HSE06 on r2SCAN geometries predicts that an O atom (bonded to 1 In, 1 Ga and 1 Zn; 2.78 Å from the defect) at an O vacancy holding two H (charge 0; as two H on metals; the missing O was bonded to 1 In and 2 Ga; nearest metals Ga at 1.6 Å, In at 2.2 Å, Ga at 2.5 Å, Zn at 2.9 Å and Ga at 3.6 Å) in amorphous InGaZnO4 of low density (5.53 g/cm³) (remark: such values missed their lab check; a learned potential made the glass) has an oxygen-17 quadrupolar coupling C_Q of 5.56 MHz.